{"compound": "magnesium hexafluorogermanate (MgGeF6)", "space_group": "No. 225", "method": "r2SCAN", "remark": "has imaginary modes", "optical dielectric constant": 1.88, "refractive index": 1.37, "linear birefringence": 0.000, "below-bandgap Fresnel reflectance": 0.024, "electronic polarizability [Å³ per formula unit]": 5.77, "maximum polar-mode LO frequency ω_LO [cm-1]": 729}
{"compound": "KLaPdO3 (potassium lanthanum palladium oxide)", "space_group": "No. 12", "method": "r2SCAN", "maximum polar-mode LO frequency ω_LO [cm-1]": 689}
{"compound": "Ba5Nb4O15", "space_group": "P-3m1", "method": "r2SCAN", "vibrational frequency with the highest IR intensity [cm-1]": 107, "highest infrared intensity among the vibrational modes [km/mol]": 6130, "ΣI_IR [km/mol]": 31549, "maximum polar-mode LO frequency ω_LO [cm-1]": 855}
{"compound": "BiCd2O2(AsO4)", "space_group": "No. 36", "system": "p-type carriers", "method": "r2SCAN+SOC", "remark": "The holes are so heavy that they may hop rather than move in bands, which the calculation assumes", "S (600 K, doping 1e+18 cm⁻³) [μV K⁻¹]": 830, "S (600 K, doping 1e+19 cm⁻³) [μV K⁻¹]": 632, "S (600 K, doping 1e+20 cm⁻³) [μV K⁻¹]": 433, "S (600 K, doping 1e+21 cm⁻³) [μV K⁻¹]": 233}